Simulation summary

LDA gives Pb2STe in R-3m a calculated band gap of 0.4 eV. PBEsol gives Ge2HfSiN4O2 in P1 a directionally averaged hole effective mass (harmonic mean) of 4.308 mₑ. r2SCAN predicts that the (001) facet of insoluble anhydrite (CaSO4) (film thickness 10.5 Å) has a surface energy σ of 0.4 J m⁻². PBEsol gives Pt_Fe in CsCl-type CoFe (1 out of 16) an electronic DOS in a window of about ±0.4 eV centered on the Fermi energy of 0.731 states/eV per atom, a spin polarization near the Fermi level of -53.02 %, a net magnetic moment of the simulation cell (spin only) of 68.37 μ_B and a maximum local spin moment of 2.726 μ_B. PBEsol gives the (111) facet of fcc Ru (film thickness 10.9 Å) an E_vac − EF of 5.1 eV. In the lab, Ru (P63/mmc) shows a work function of 4.52 eV (mean of literature values, surface cleanliness less certain). PBE gives Fe_Ga (site 2 of 3) in indium gallium aluminum arsenide InGa3AlAs5 in Cm, monoclinic (1 out of 9) (remark: doubtful: the moment doesn't fit the electron count, so bands are partly filled on this k-mesh) a net magnetic moment of the simulation cell (spin only) of 3.863 μ_B and a maximum local spin moment of 3.062 μ_B. PBEsol predicts that the Pd-Ni compound Pd2Ni3 in Immm, orthorhombic has a net spin moment of 0.6 Bohr magnetons per atom. MACE-MPA-0 (machine-learned potential) predicts that the indium scandium aluminum oxide In2ScAlO6 in R3, rhombohedral has a Voigt–Reuss–Hill shear modulus of 80.76 GPa, a Young's modulus (Voigt–Reuss–Hill average) of 209.1 GPa, a C11 of 307.3 GPa, a C12 of 139.6 GPa, a C13 of 102.9 GPa and a C33 of 241.7 GPa.